Simulation summary

According to DFT (r2SCAN), PbSnSSe [P2/m] (+1.6% biaxial strain in the (010) plane, other dimensions held) has a frequency of the lowest Γ-point optical mode (negative values denote imaginary frequencies) of -102.3 cm⁻¹.